Simulation summary

With optB88-vdW//rev-vdW-DF2, we obtain for the reaction Ru(cymene)(chd)(g) → Ru(s) + cymene(g) + C6H6(g) + H2(g) (chd: 1,3-cyclohexadiene, cymene: p-cymene) (remark: this method missed its lab check, putting depositions too far uphill) an electronic reaction energy of -1.01 eV, a reaction free energy with each gas at 1 bar (200 °C) of -2.74 eV, a reaction free energy with each gas at 1 bar (300 °C) of -3.05 eV and a reaction free energy with each gas at 1 bar (400 °C) of -3.36 eV.

Calculations on the reaction Ti(CH3)2Cp2(g) + SiH3N(CH3)2(g) → TiSi(s) + 16/7 CpH(g) + HN(CH3)2(g) + H2(g) + 4/7 CH4(g) with r2SCAN+rVV10//rev-vdW-DF2 (remark: this method missed its lab check, putting depositions too far uphill) yield an electronic reaction energy of 1.14 eV, a reaction free energy with each gas at 1 bar (200 °C) of -0.74 eV, a reaction free energy with each gas at 1 bar (300 °C) of -1.12 eV and a reaction free energy with each gas at 1 bar (400 °C) of -1.48 eV.